DFT results

DFT (r2SCAN) predicts that orthorhombic HfTa₃Pd₂Sb₆ (Fmm2, #42) has a mean distance from Hf to its 9 nearest neighbours of 2.947 Å.